Simulation summary

r²SCAN+U predicts that CaCo3O(PO4)3 [P21/m] has a total magnetic moment per atom of 0.00 μB per atom.